Calculated properties

Compound  Space group  System  Method  Result
Y3GaSe2  C2/c  -  r2SCAN  mass density 5.535 g cm⁻³; average nearest-neighbor distance 2.892 Å; cell parameter a 7.203 Å; lattice constant b 12.36 Å; lattice parameter c 7.079 Å; interaxial angle β in the conventional cell 109.7 deg
NbMnGaC  P-6m2  -  PBEsol  mass density 7.667 g cm⁻³; average nearest-neighbor distance 2.187 Å; cell parameter a 3.022 Å; lattice parameter c 12.58 Å; ⟨dNN⟩ (Nb site, 3-fold coordination) 2.189 Å
CFN  Pmmn  -  HSE06+D3  mass density 1.381 g cm⁻³; average nearest-neighbor distance 1.188 Å; cell parameter a 4.499 Å; lattice constant b 4.464 Å; lattice parameter c 5.393 Å; d_avg (F site to first-shell neighbours) 1.256 Å
NiRhAl4  P3m1  -  r2SCAN  mass density 5.305 g cm⁻³; average nearest-neighbor distance 2.546 Å; cell parameter a 2.820 Å; lattice parameter c 12.25 Å; ⟨dNN⟩ (Rh site, 12-fold coordination) 2.688 Å
Cr2Pt9Cu  I4/mmm  ordered, space group I4/mmm, 67% unlike pairs  PBEsol  mass density 18.66 g cm⁻³; average nearest-neighbor distance 2.714 Å; cell parameter a 5.447 Å; lattice parameter c 23.08 Å
NaSnSb  P63mc  -  r2SCAN  mass density 4.582 g cm⁻³; average nearest-neighbor distance 3.030 Å; cell parameter a 4.316 Å; lattice parameter c 11.84 Å; ⟨dNN⟩ (Sn site, 3-fold coordination) 2.895 Å
Mg4Cd4S7Se  P3m1  -  HSE06  mass density 3.597 g cm⁻³; average nearest-neighbor distance 2.490 Å; cell parameter a 4.114 Å; lattice parameter c 26.78 Å; ⟨dNN⟩ (Cd site, 4-fold coordination) 2.541 Å
TiTe3  P4/mmm  -  r2SCAN  mass density 6.192 g cm⁻³; average nearest-neighbor distance 3.060 Å; cell parameter a 4.327 Å; lattice parameter c 6.168 Å; ⟨dNN⟩ (Ti site, 6-fold coordination) 3.068 Å